Calculated properties

| crystal | system | functional | remark | result |
|---|---|---|---|---|
| parallel bilayer of GaSe-type AlS on PtS2 with its upper layer shifted 1/6 of the cell's long diagonal from AbC CaaC stacking | site letters ordered from the bottom, upper-case letters for anions, strained to a shared in-plane lattice, AbC AbbA configuration at 1/3 | r2SCAN+rVV10 | not checked against measurements | energy relative to AbC AbbA stacking 42.51 meV per unit cell; vertical distance between the nearest atomic planes of adjacent layers 3.490 Å; electrostatic potential of the top vacuum region relative to the bottom one 113.0 mV |
| bilayer of GaSe-type GaInSe2 (Se-Ga-In-Se from the bottom) on SnSe2 midway between AbC AbbA and AbC BccB stacking | stacking sequence read from the bottom up, capital letters denote anions, lattice-matched by strain | DFT (LDA) | not checked against measurements | energy relative to AbC AbbA stacking 27.24 meV per unit cell; vertical distance between the nearest atomic planes of adjacent layers 3.054 Å; electrostatic potential of the top vacuum region relative to the bottom one -137.9 mV |
| a parallel bilayer of GaSe-type AlSe on HfSe2 with its upper layer shifted 7/12 of the cell's long diagonal from AbC CaaC stacking | sites lettered from the bottom, anions in capitals, strained to a common lattice, AbC AbbA is at 1/3 | r2SCAN+rVV10 | not checked against measurements | energy relative to AbC AbbA stacking 16.33 meV per unit cell; vertical distance between the nearest atomic planes of adjacent layers 3.366 Å; electrostatic potential of the top vacuum region relative to the bottom one 47.1 mV |
| parallel bilayer of GaSe-type AlSe on PtSe2 in AbC BccB stacking | stacking sequence read from the bottom up, capital letters denote anions, lattice-matched by strain | HSE06-D3(BJ) on r2SCAN+rVV10 geometries | not checked against measurements; sensitive to the layer spacing, which this method didn't relax | energy relative to AbC AbbA stacking 9.91 meV per unit cell |
| a bilayer of GaSe-type GaInS2 (S-Ga-In-S from the bottom) on ZrS2 in AbC CaaC stacking | sites lettered from the bottom, anions in capitals, strained to a common lattice | rev-vdW-DF2 | not checked against measurements | energy relative to AbC AbbA stacking 76.62 meV per unit cell; vertical distance between the nearest atomic planes of adjacent layers 3.585 Å; electrostatic potential of the top vacuum region relative to the bottom one -232.2 mV |
| bilayer of GaSe-type GaInS2 (S-In-Ga-S from the bottom) on SnS2 midway between AbC AbbA and AbC BccB stacking | stacking sequence read from the bottom up, capital letters denote anions, lattice-matched by strain | rev-vdW-DF2 | not checked against measurements | energy relative to AbC AbbA stacking 17.00 meV per unit cell; vertical distance between the nearest atomic planes of adjacent layers 3.103 Å; electrostatic potential of the top vacuum region relative to the bottom one 385.2 mV |
| bilayer of GaSe-type Ga2SSe (Se-Ga-Ga-S from the bottom) on HfS2 in AbC BccB stacking | stacking sequence read from the bottom up, capital letters denote anions, lattice-matched by strain | DFT (LDA) | not checked against measurements | energy relative to AbC AbbA stacking 16.83 meV per unit cell; vertical distance between the nearest atomic planes of adjacent layers 3.054 Å; electrostatic potential of the top vacuum region relative to the bottom one -154.6 mV; interlayer shear mode (SM) frequency for rigid layers 11.4 cm^-1; rigid-layer breathing mode frequency 29.4 cm^-1 |